* wurtzite gallium(III) nitride (P6_3mc, hexagonal), La_Ga defect: r2SCAN with HSE06 band edges number of unpaired electrons per defect of charge +1 1, number of unpaired electrons per defect of charge 0 0.00